{"formula": "NaZn(CO3)(OH)", "sg": "Pc", "xc": "r²SCAN", "field gradient Vzz (Na) [×10²¹ V/m²]": 0.81, "field gradient's asymmetry (Na)": 0.75, "quadrupole coupling size (Na) [MHz]": 2.03, "highest NQR line (Na) [MHz]": 1.10, "field gradient Vzz (Zn) [×10²¹ V/m²]": 5.53, "field gradient's asymmetry (Zn)": 0.81}
{"formula": "Ag2GeO4", "sg": "Fddd", "xc": "r²SCAN", "field gradient Vzz (O) [×10²¹ V/m²]": -10.2, "field gradient's asymmetry (O)": 0.27, "quadrupole coupling size (O) [MHz]": 6.34, "highest NQR line (O) [MHz]": 1.88}
{"formula": "BaLa2RuY", "sg": "P4/mmm", "xc": "r²SCAN", "field gradient Vzz (Ba) [×10²¹ V/m²]": 2.77, "field gradient's asymmetry (Ba)": 0.00, "quadrupole coupling size (Ba) [MHz]": 15.8, "highest NQR line (Ba) [MHz]": 7.89, "field gradient Vzz (La) [×10²¹ V/m²]": -2.90, "field gradient's asymmetry (La)": 0.84}
{"formula": "AgAlAu4Mg2", "sg": "R-3m", "xc": "r²SCAN", "field gradient Vzz (Mg) [×10²¹ V/m²]": 0.31, "field gradient's asymmetry (Mg)": 0.00, "quadrupole coupling size (Mg) [MHz]": 1.51, "highest NQR line (Mg) [MHz]": 0.453, "field gradient Vzz (Ag) [×10²¹ V/m²]": -0.49, "field gradient's asymmetry (Ag)": 0.00}
{"formula": "CaFe2O(BO3)2", "sg": "R32", "xc": "r2SCAN+U", "field gradient Vzz (B) [×10²¹ V/m²]": 2.64, "field gradient's asymmetry (B)": 0.00, "quadrupole coupling size (B) [MHz]": 2.60, "highest NQR line (B) [MHz]": 1.30}
{"formula": "AsSZr", "sg": "Immm", "xc": "r²SCAN", "field gradient Vzz (Zr) [×10²¹ V/m²]": 2.84, "field gradient's asymmetry (Zr)": 0.74, "quadrupole coupling size (Zr) [MHz]": 12.1, "highest NQR line (Zr) [MHz]": 3.34, "field gradient Vzz (As) [×10²¹ V/m²]": 19.6, "field gradient's asymmetry (As)": 0.41}
{"formula": "BiP2O7", "sg": "P21", "xc": "r²SCAN", "field gradient Vzz (Bi) [×10²¹ V/m²]": 11.0, "field gradient's asymmetry (Bi)": 0.48, "quadrupole coupling size (Bi) [MHz]": 113, "highest NQR line (Bi) [MHz]": 18.4}
{"formula": "Cs5LiSb2", "sg": "P6_3/mmc", "xc": "r2SCAN+rVV10", "field gradient Vzz (Li) [×10²¹ V/m²]": -0.36, "field gradient's asymmetry (Li)": 0.00, "quadrupole coupling size (Li) [MHz]": 0.351, "highest NQR line (Li) [MHz]": 0.176, "field gradient Vzz (Sb) [×10²¹ V/m²]": -0.31, "field gradient's asymmetry (Sb)": 0.00}
{"formula": "AgAuIn", "sg": "I4mm", "xc": "r²SCAN", "field gradient Vzz (Ag) [×10²¹ V/m²]": -4.35, "field gradient's asymmetry (Ag)": 0.00, "field gradient Vzz (In) [×10²¹ V/m²]": -9.16, "field gradient's asymmetry (In)": 0.00, "quadrupole coupling size (In) [MHz]": 171, "highest NQR line (In) [MHz]": 28.5}
{"formula": "V3Cr3Mn2", "sg": "Pmmm", "xc": "r²SCAN", "field gradient Vzz (Mn) [×10²¹ V/m²]": 1.65, "field gradient's asymmetry (Mn)": 0.47, "quadrupole coupling size (Mn) [MHz]": 13.2, "highest NQR line (Mn) [MHz]": 3.81}
{"formula": "La4AlSi3", "sg": "Pmm2", "xc": "r²SCAN", "field gradient Vzz (Al) [×10²¹ V/m²]": 1.08, "field gradient's asymmetry (Al)": 0.36, "quadrupole coupling size (Al) [MHz]": 3.82, "highest NQR line (Al) [MHz]": 1.12}
{"formula": "BaBi3Pd", "sg": "Pmn2_1", "xc": "r2SCAN+rVV10", "field gradient Vzz (Ba) [×10²¹ V/m²]": 4.95, "field gradient's asymmetry (Ba)": 0.83, "quadrupole coupling size (Ba) [MHz]": 28.3, "highest NQR line (Ba) [MHz]": 15.7, "field gradient Vzz (Pd) [×10²¹ V/m²]": -2.22, "field gradient's asymmetry (Pd)": 0.13}
{"formula": "S4TiTl2", "sg": "Pbca", "xc": "r2SCAN+rVV10", "field gradient Vzz (Ti) [×10²¹ V/m²]": -3.04, "field gradient's asymmetry (Ti)": 0.93, "quadrupole coupling size (Ti) [MHz]": 18.2, "highest NQR line (Ti) [MHz]": 3.53}
{"formula": "AlCuLaO5Sr", "sg": "Pbcm", "xc": "r2SCAN+U", "field gradient Vzz (Al) [×10²¹ V/m²]": -1.60, "field gradient's asymmetry (Al)": 0.62, "quadrupole coupling size (Al) [MHz]": 5.68, "highest NQR line (Al) [MHz]": 1.60}
{"formula": "Ge2Mn2Tb", "sg": "I4/mmm", "xc": "r²SCAN", "field gradient Vzz (Mn) [×10²¹ V/m²]": 0.14, "field gradient's asymmetry (Mn)": 0.98, "quadrupole coupling size (Mn) [MHz]": 1.10, "highest NQR line (Mn) [MHz]": 0.292, "field gradient Vzz (Ge) [×10²¹ V/m²]": 9.32, "field gradient's asymmetry (Ge)": 0.00}
{"formula": "Ag3CaO4", "sg": "Pm-3n", "xc": "r²SCAN", "field gradient Vzz (Ag) [×10²¹ V/m²]": 11.7, "field gradient's asymmetry (Ag)": 0.00, "field gradient Vzz (Ca) [×10²¹ V/m²]": 0.00, "field gradient Vzz (O) [×10²¹ V/m²]": -11.1, "field gradient's asymmetry (O)": 0.00, "quadrupole coupling size (O) [MHz]": 6.87}